Calculated properties

crystal; space group; case; expt.; functional; result
Cu2HgSiSeS2Te; Cm; +1% uniaxial strain along [001]; -; revM11; computed direct band gap 5.717 eV
monoclinic Ge4SSe2Te; Pm; sheared by +4.5% between the [010] and [100] axes; -; HSE; computed direct band gap 1.138 eV
monoclinic Cd5HgS3TeSe2; Cm; -; -; GGA-PBEsol; computed direct band gap 0.165 eV
orthorhombic CH4N2Se; Pmc21; under an applied pressure of 3 GPa; -; DD-r2SCANH; computed direct band gap 4.910 eV
Ba3ZnS4; R-3c; -; -; GGA-PBEsol; computed direct band gap 1.907 eV
Hf2TiS4Se2; Cm; +0.5% biaxial strain in the (001) plane; -; MS-PBEl; computed direct band gap 0.635 eV
Ga4AlAsP4; Imm2; +6.75% shear strain between [100] and [010]; -; HSE; "computed direct band gap 2.043 eV; strain energy Es 11.40 meV per atom; shear stress σs 2.595 GPa"
SiZrTi2O8; P422; -; -; HSE; "computed direct band gap 2.452 eV; median optical transition energy 7.883 eV"
NaCl3; R-3m; -; -; DD-r2SCANH; computed direct band gap 5.271 eV
monoclinic Ba2SnTe3; C2/c; -; -; HSE; computed direct band gap 2.327 eV
monoclinic YAlPAs; Cm; in the SbAlPAs lattice; -; HSE; "computed direct band gap 0.844 eV; median optical transition energy 3.682 eV"
orthorhombic LiCuZnHfS4; P222; uniaxially strained by +1% along [010]; -; r2SCAN0; computed direct band gap 3.621 eV
triclinic Mg4ZrTiO8; P-1; -; -; r²SCAN; computed direct band gap 3.418 eV
Au2HgSiSeTe3; P1; -; -; r²SCAN; computed direct band gap 0.416 eV
triclinic Pb4H6Cl10Si4; P-1; under an applied pressure of 4.5 GPa; -; HSE06+D3; computed direct band gap 2.627 eV
triclinic C52H46O4; P-1; -; -; LDA; computed direct band gap 1.870 eV
triclinic C4H20Cl6Ir2O6; P-1; biaxial ε∥ = +1.6%, (001) plane; -; r2SCANh; computed direct band gap 3.445 eV
orthorhombic InGaO3; Cmc21; -; InGaO3 (β-Ga2O3 type, C2/m): band gap 3.3 eV (approximate); r2SCAN+D3(BJ); computed direct band gap 2.222 eV
orthorhombic SO2; Aea2; uniaxially strained by +2% along [010]; -; evGW0@r2SCAN; computed direct band gap 8.206 eV
monoclinic CuZrPO5; C2/c; -; -; HSE; computed direct band gap 3.896 eV
MgSn2ZnO4; Imm2; -; -; HSE06+D3; computed direct band gap 2.684 eV
orthorhombic Cs4Ag2PAs; Amm2; biaxial ε∥ = +0.8%, (100) plane; -; HSE; "computed direct band gap 1.663 eV; strain energy Es 0.415 meV per atom; mean in-plane normal stress in the tension-positive convention 0.234 GPa"
trigonal Ga3Al3P4N2; P3m1; biaxial ε∥ = -3.6%, (11-20) plane; -; HSE; "computed direct band gap 0.623 eV; strain energy Es 33.53 meV per atom; mean in-plane normal stress in the tension-positive convention -9.049 GPa"
monoclinic In5AlP6; Pm; -; -; r²SCAN; computed direct band gap 1.380 eV